{"formula": "intermetallic Ta₁₀Nb₂Ru₃", "sg": "Cm", "xc": "r2SCAN+D3(BJ)", "remark": "doubtful: it includes the strain energy of another functional's geometry", "E_f [eV/atom]": -0.2}
{"formula": "CoPS", "sg": "Pmn2₁", "xc": "mBEEF", "remark": "doubtful: it includes the strain energy of another functional's geometry", "E_f [eV/atom]": -0.6}